First-principles data

Ti3Nb3Al2C4 [P-3m1], +1% biaxial strain in the (0001) plane
functional: GGA-PBE
electronic DOS in a window of about ±0.4 eV centered on the Fermi energy: 0.328 states/eV per atom

Hf3Mo3CN5 [P3m1], on the lattice of Ti3Mo3CN5
functional: GGA-PBE
electronic DOS in a window of about ±0.4 eV centered on the Fermi energy: 0.392 states/eV per atom

C5 Si4 Ti2 [R-3m, no. 166]
functional: r²SCAN
electronic DOS in a window of about ±0.4 eV centered on the Fermi energy: 0.223 states/eV per atom

C1 N5 Ta5 Zr1 [P3m1, no. 156]
functional: r²SCAN
electronic DOS in a window of about ±0.4 eV centered on the Fermi energy: 0.235 states/eV per atom

As3 Ga6 P1 Sb2 [P3m1, no. 156]
functional: GGA-PBEsol
electronic DOS in a window of about ±0.4 eV centered on the Fermi energy: 0.434 states/eV per atom

HfWO4 [Pc], +1.2% shear strain between [001] and [010]
functional: GGA-PBEsol
electronic DOS in a window of about ±0.4 eV centered on the Fermi energy: 0.336 states/eV per atom
energy difference ΔE with respect to the unstrained lattice: 0.634 meV atom⁻¹
shear stress: 1.563 GPa

Ga3 N2 Sb1 [P63mc, no. 186]
functional: GGA-PBEsol
electronic DOS in a window of about ±0.4 eV centered on the Fermi energy: 0.198 states/eV per atom

Ni1 Si8 Ti7 [Pm, no. 6], -1.5% (001) biaxial strain
functional: GGA-PBEsol
electronic DOS in a window of about ±0.4 eV centered on the Fermi energy: 0.542 states/eV per atom
energy difference ΔE with respect to the unstrained lattice: 6.181 meV atom⁻¹
mean biaxial stress (tension positive): -4.352 GPa

Ta4Co7Cu [C2/m], +1% biaxial strain in the (100) plane
functional: AM05
electronic DOS in a window of about ±0.4 eV centered on the Fermi energy: 1.341 states/eV per atom
energy difference ΔE with respect to the unstrained lattice: 4.051 meV atom⁻¹
mean biaxial stress (tension positive): 5.054 GPa

Pt2SSe3 [P-3m1], P-3m1 order with 12% unlike pairs
functional: GGA-PBE
electronic DOS in a window of about ±0.4 eV centered on the Fermi energy: 0.228 states/eV per atom

Mo7 N8 W1 [P3m1, no. 156], -4.5% biaxial strain parallel to (0001), zero out-of-plane strain
functional: AM05
electronic DOS in a window of about ±0.4 eV centered on the Fermi energy: 0.454 states/eV per atom

C2 Nb1 Ta3 [P21/m, no. 11]
functional: WC
electronic DOS in a window of about ±0.4 eV centered on the Fermi energy: 0.335 states/eV per atom

O5 Sn1 W1 [Pmm2, no. 25], pressure: 8 GPa
functional: LDA
electronic DOS in a window of about ±0.4 eV centered on the Fermi energy: 0.135 states/eV per atom

N3 Nb1 Ta2 [P-62m, no. 189], -1.5% (0001) biaxial strain
functional: AM05
electronic DOS in a window of about ±0.4 eV centered on the Fermi energy: 0.073 states/eV per atom

N6 Nb3 Ta2 Ti1 [P3m1, no. 156], -0.8% (0001) biaxial strain
functional: rev-vdW-DF2
electronic DOS in a window of about ±0.4 eV centered on the Fermi energy: 0.298 states/eV per atom

RuGe2 [Cmce], -2% biaxial strain in the (001) plane
functional: BLYP
electronic DOS in a window of about ±0.4 eV centered on the Fermi energy: 0.684 states/eV per atom
energy difference ΔE with respect to the unstrained lattice: 4.889 meV atom⁻¹
mean biaxial stress (tension positive): -2.022 GPa

SnGePb14 [Amm2]
functional: GGA-PBE
electronic DOS in a window of about ±0.4 eV centered on the Fermi energy: 0.331 states/eV per atom

Ir6 Mn1 Ni5 [P4/mmm, no. 123]
functional: GGA-PBE
electronic DOS in a window of about ±0.4 eV centered on the Fermi energy: 1.392 states/eV per atom
spin polarization near EF: 0.70 %
maximum local spin moment: 1.188 Bohr magnetons

Nb1 Si8 Ti1 V2 [Pmm2, no. 25], +2% (001) biaxial strain
functional: LAK
electronic DOS in a window of about ±0.4 eV centered on the Fermi energy: 0.469 states/eV per atom

WMoTe4 [P21/m]
functional: LDA
electronic DOS in a window of about ±0.4 eV centered on the Fermi energy: 0.325 states/eV per atom

Hf1 Nb3 O8 [Immm, no. 71], pressure: 3 GPa
functional: GGA-PBE
electronic DOS in a window of about ±0.4 eV centered on the Fermi energy: 0.542 states/eV per atom

Al1 As3 B2 [P-6m2, no. 187]
functional: revPBE+D3(BJ)
electronic DOS in a window of about ±0.4 eV centered on the Fermi energy: 0.260 states/eV per atom

H3Cu2O3I [R-3m]
functional: r²SCAN
electronic DOS in a window of about ±0.4 eV centered on the Fermi energy: 0.265 states/eV per atom
spin polarization near EF: -82.09 %
maximum local spin moment: 0.652 Bohr magnetons

Au2 In6 Sn1 [P-3m1, no. 164], P3m1 chemical order, 33% hetero-pairs
functional: LAK
remark: doubtful
electronic DOS in a window of about ±0.4 eV centered on the Fermi energy: 0.304 states/eV per atom